First-principles data

[HSE06 hybrid DFT] beta-N4Si3, iridium-for-silicon substitution (IrSi), 1 in every 18 substituted: lattice constant a = 7.576 Å, lattice constant c = 2.918 Å, mean distance from the doped site to its 4 nearest neighbours = 1.959 Å, change in volume per atom = 1.340 %
[r2SCAN meta-GGA] Al3Cu7Ru2 in P3m1: lattice constant a = 4.107 Å, lattice constant c = 10.25 Å
[r2SCAN meta-GGA] AlC2Zr3 MAX phase, phosphorus-for-carbon substitution (PC), 1 in every 12 substituted: lattice constant a = 3.366 Å, lattice constant c = 19.95 Å, mean distance from the doped site to its 6 nearest neighbours = 2.481 Å, change in volume per atom = 1.889 %
[r2SCAN meta-GGA] Au5InSb2 in P2_1/m, cadmium-for-indium substitution (CdIn), 1 in every 4 substituted: lattice constant a = 4.890 Å, lattice constant b = 12.39 Å, lattice constant c = 5.887 Å, mean distance from the doped site to its 3 nearest neighbours = 2.835 Å, change in volume per atom = -0.229 %
[r2SCAN meta-GGA] CoMn3 in P6_3/mmc, nickel-for-manganese substitution (NiMn), 1 in every 18 substituted: lattice constant a = 4.914 Å, lattice constant c = 3.907 Å, mean distance from the doped site to its 12 nearest neighbours = 2.436 Å, change in volume per atom = -0.062 %
[r2SCAN+D3(BJ)] Te3Zr in P2_1/m, selenium-for-tellurium substitution (SeTe) (site 3 of 3), 1 in every 24 substituted: lattice constant a = 5.897 Å, lattice constant b = 3.918 Å, lattice constant c = 10.17 Å, mean distance from the doped site to its 4 nearest neighbours = 2.971 Å, change in volume per atom = -0.498 %
[r2SCAN meta-GGA] InSn3Se4 in P4/mmm: lattice constant a = 4.223 Å, lattice constant c = 12.03 Å, density = 6.093 g/cm³, mean distance to the nearest neighbour = 2.986 Å, shortest distance between two atoms = 2.986 Å
[r2SCAN meta-GGA] CdMgTe4Zn2 in Pm, arsenic-for-tellurium substitution (AsTe) (next to 1 Cd, 2 Mg and 1 Zn), 6.25% As-doped: lattice constant a = 7.368 Å, lattice constant b = 4.414 Å, lattice constant c = 7.624 Å, mean distance from the doped site to its 4 nearest neighbours = 2.518 Å, change in volume per atom = -1.617 %
[DFT (PBEsol)] AlIn2Sb3 in P1, silicon-for-antimony substitution (SiSb) (next to 3 Al, 1 In and 2 Sb), 1 in every 18 substituted: lattice constant a = 4.302 Å, lattice constant b = 4.293 Å, lattice constant c = 8.484 Å, mean distance from the doped site to its 6 nearest neighbours = 2.758 Å, change in volume per atom = -1.117 %
[r2SCAN meta-GGA] BiCu7O12 in Im-3: lattice constant a = 7.267 Å
[r2SCAN meta-GGA] Ga2LaSc in P4/mmm, strontium-for-lanthanum substitution (SrLa), 1 in every 8 substituted: lattice constant a = 3.562 Å, lattice constant c = 7.108 Å, mean distance from the doped site to its 14 nearest neighbours = 3.394 Å, change in volume per atom = 0.403 %
[r2SCAN meta-GGA] AsGa3PSb in P3m1, germanium-for-phosphorus substitution (GeP) (site 1 of 2), 1 in every 8 substituted: lattice constant a = 4.060 Å, lattice constant c = 20.09 Å, mean distance from the doped site to its 4 nearest neighbours = 2.425 Å, change in volume per atom = 0.206 %
[r2SCAN meta-GGA] AlCoLa in Pbcm: lattice constant a = 5.660 Å, lattice constant b = 7.723 Å, lattice constant c = 5.428 Å
[r2SCAN meta-GGA] KNbO3 in Amm2, hafnium-for-potassium substitution (HfK), 25% Hf-doped: lattice constant a = 3.969 Å, lattice constant b = 5.627 Å, lattice constant c = 5.628 Å, mean distance from the doped site to its 12 nearest neighbours = 2.567 Å, change in volume per atom = -3.424 %
[HSE06+D3] HgSe in Pnma: lattice constant a = 8.666 Å, lattice constant b = 4.191 Å, lattice constant c = 6.406 Å, density = 7.981 g/cm³, mean distance to the nearest neighbour = 2.565 Å, mean spacing of the layers = 4.333 Å [lab value: HgSe (zincblende, F-43m): density 8.24 g/cm³]
[HSE06 hybrid DFT] 6H-ZnS in P63mc, Sb substituting for Zn (site 2 of 3), 1 in 18: lattice constant a = 3.867 Å, lattice constant c = 19.06 Å, mean distance from the doped site to its 4 nearest neighbours = 2.760 Å, change in volume per atom = 3.052 %
[r2SCAN meta-GGA] Al5As2PSb2 in P1, germanium-for-antimony substitution (GeSb) (site 1 of 2), 1 in every 6 substituted: lattice constant a = 4.032 Å, lattice constant b = 5.880 Å, lattice constant c = 10.89 Å, mean distance from the doped site to its 4 nearest neighbours = 2.464 Å, change in volume per atom = -1.606 %
[DFT (PBEsol)] IrSi3Th in I4mm, gallium-for-silicon substitution (GaSi) (5-fold site), doped with 3.7% gallium, biaxially strained by -2% in the ordered crystal's own (001) plane: lattice constant a = 4.152 Å, lattice constant c = 9.867 Å, mean distance from the doped site to its 5 nearest neighbours = 2.556 Å, change in volume per atom = 0.282 %
[r2SCAN meta-GGA] Ga6Ge5 in R-3c, Pb substituting for Ga, 1 in 36: lattice constant a = 11.57 Å, lattice constant c = 11.61 Å, mean distance from the doped site to its 5 nearest neighbours = 2.855 Å, change in volume per atom = 1.413 %
[r2SCAN meta-GGA] SrMoF6 in R-3: lattice constant a = 6.209 Å, lattice constant c = 14.95 Å
[r2SCAN meta-GGA] PdSc6Si2 in P31m, germanium-for-silicon substitution (GeSi), 1 in every 6 substituted (remark: doubtful: the cells may differ in a second way, such as a distortion that only some of them made, so their differences needn't come from the stated change): lattice constant a = 7.346 Å, lattice constant c = 3.948 Å, mean distance from the doped site to its 9 nearest neighbours = 2.928 Å, change in volume per atom = 0.080 %
[DFT (PBEsol)] FeCoAs4 in P2/m, Ge substituting for As (next to 1 As, 2 Co and 1 Fe), 1 in 16: lattice constant a = 5.213 Å, lattice constant b = 2.885 Å, lattice constant c = 5.890 Å, mean distance from the doped site to its 4 nearest neighbours = 2.408 Å, change in volume per atom = -0.305 %
[r2SCAN meta-GGA] Al4CoNi2 in C2/m: lattice constant a = 6.928 Å, lattice constant b = 3.998 Å, lattice constant c = 6.863 Å, density = 5.273 g/cm³, mean distance to the nearest neighbour = 2.423 Å, mean distance from Co to its 14 nearest neighbours = 2.603 Å
[HSE06 hybrid DFT] Be3HgTe4 in P-43m: lattice constant a = 5.873 Å, density = 6.051 g/cm³, mean distance to the nearest neighbour = 2.516 Å, mean distance from Te to its 4 nearest neighbours = 2.548 Å
[r2SCAN meta-GGA] Cu2SnTe3 in #8, Sn-site Re, site fraction 1/5: lattice constant a = 7.436 Å, lattice constant b = 12.87 Å, lattice constant c = 4.338 Å, mean distance from the doped site to its 4 nearest neighbours = 2.558 Å, change in volume per atom = -2.104 %
[r2SCAN meta-GGA] clinopyroxene CoGeO3, gallium-for-germanium substitution (GaGe), 1 in every 8 substituted: lattice constant a = 9.621 Å, lattice constant b = 8.969 Å, lattice constant c = 5.153 Å, mean distance from the doped site to its 4 nearest neighbours = 1.846 Å, change in volume per atom = -0.785 %
[HSE06 hybrid DFT] FeNb2O6 in C2/m: lattice constant a = 9.816 Å, lattice constant b = 3.767 Å, lattice constant c = 6.640 Å, density = 5.012 g/cm³, mean distance to the nearest neighbour = 1.861 Å, β of the conventional cell = 114.3 °
[r2SCAN meta-GGA] Al2MoRh3 in P4/mmm, nickel-for-rhodium substitution (NiRh) (13-fold site), 1 in every 12 substituted: lattice constant a = 2.865 Å, lattice constant c = 9.897 Å, mean distance from the doped site to its 13 nearest neighbours = 2.713 Å, change in volume per atom = -0.624 %
[r2SCAN meta-GGA] AlFe8Nb2Ta in P3m1, cobalt-for-iron substitution (CoFe) (site 2 of 4), 1 in every 24 substituted: lattice constant a = 4.841 Å, lattice constant c = 7.862 Å, mean distance from the doped site to its 12 nearest neighbours = 2.629 Å, change in volume per atom = -0.128 %
[HSE06 hybrid DFT] Ga2SSeTe in Cm: lattice constant a = 12.83 Å, lattice constant b = 3.938 Å, lattice constant c = 5.820 Å, density = 4.662 g/cm³, mean distance to the nearest neighbour = 2.387 Å, β of the conventional cell = 113.7 °
[r2SCAN meta-GGA] Al7CaCu2Y2 in C2/m: lattice constant a = 9.550 Å, lattice constant b = 5.514 Å, lattice constant c = 9.035 Å
[r2SCAN meta-GGA] ordered Ge0.125Si0.875 in I-42m: lattice constant a = 5.463 Å, lattice constant c = 10.94 Å